[r2SCAN with the coupling to phonons] tetragonal BBaIr₂P [#129]: r2SCAN Sommerfeld coefficient = 8.35 mJ/(mol K²)
[r2SCAN with the coupling to phonons] Pd2CuH2 [I4/mmm]: r2SCAN Sommerfeld coefficient = 3.27 mJ/(mol K²)
[r2SCAN with the coupling to phonons] YbAuBi [P63mc]: r2SCAN Sommerfeld coefficient = 2.45 mJ/(mol K²)
[r2SCAN with the coupling to phonons] orthorhombic B₄Li₅Tl [#25]: r2SCAN Sommerfeld coefficient = 7.90 mJ/(mol K²)
[r2SCAN with the coupling to phonons] rhombohedral La₂CH [#166]: r2SCAN Sommerfeld coefficient = 6.37 mJ/(mol K²)
[r2SCAN with the coupling to phonons] tetragonal AsCaPt₃ [#129]: r2SCAN Sommerfeld coefficient = 12.62 mJ/(mol K²)
[r2SCAN with the coupling to phonons] orthorhombic ReTcZr [#74]: r2SCAN Sommerfeld coefficient = 18.44 mJ/(mol K²)
[r2SCAN with the coupling to phonons] cubic SiTc₂Ti [#225]: r2SCAN Sommerfeld coefficient = 15.05 mJ/(mol K²)
[r2SCAN with the coupling to phonons] trigonal InLa₃Mg₂ [#164]: r2SCAN Sommerfeld coefficient = 25.03 mJ/(mol K²)
[r2SCAN with the coupling to phonons] LaCuCd [P-62m]: r2SCAN Sommerfeld coefficient = 11.31 mJ/(mol K²)
[r2SCAN with the coupling to phonons] cubic Be₂CuPt [#225]: r2SCAN Sommerfeld coefficient = 4.15 mJ/(mol K²)
[r2SCAN with the coupling to phonons] tetragonal LuRu₂Si₂ [#139]: r2SCAN Sommerfeld coefficient = 6.44 mJ/(mol K²)
[r2SCAN with the coupling to phonons] Zr4Ni4Sn3Sb [P-43m]: r2SCAN Sommerfeld coefficient = 8.85 mJ/(mol K²)
[r2SCAN with the coupling to phonons] tetragonal AcK₂Nb₂O₇ [#139]: r2SCAN Sommerfeld coefficient = 3.52 mJ/(mol K²)
[r2SCAN with the coupling to phonons] rhombohedral GePtZn [#166]: r2SCAN Sommerfeld coefficient = 2.91 mJ/(mol K²)
[r2SCAN with the coupling to phonons] orthorhombic H₂IrMg₂ [#63]: r2SCAN Sommerfeld coefficient = 1.97 mJ/(mol K²)
[r2SCAN with the coupling to phonons] MoB4 [R-3m]: r2SCAN Sommerfeld coefficient = 2.49 mJ/(mol K²)
[r2SCAN with the coupling to phonons] C15 Al₂Ca: r2SCAN Sommerfeld coefficient = 3.85 mJ/(mol K²)
[r2SCAN with the coupling to phonons] hexagonal S₂ScY [#187]: r2SCAN Sommerfeld coefficient = 3.94 mJ/(mol K²)
[r2SCAN with the coupling to phonons] cubic C₄MgTa₃ [#221]: r2SCAN Sommerfeld coefficient = 7.29 mJ/(mol K²)
[r2SCAN with the coupling to phonons] rhombohedral ClHZr [#166]: r2SCAN Sommerfeld coefficient = 3.28 mJ/(mol K²)
[r2SCAN with the coupling to phonons] tetragonal Ru₂Si₂Tc [#107]: r2SCAN Sommerfeld coefficient = 8.84 mJ/(mol K²)
[r2SCAN with the coupling to phonons] Li4CuBeSi2 [P-6m2]: r2SCAN Sommerfeld coefficient = 3.58 mJ/(mol K²)
[r2SCAN with the coupling to phonons] orthorhombic Al₂B₄Mg [#71]: r2SCAN Sommerfeld coefficient = 2.39 mJ/(mol K²)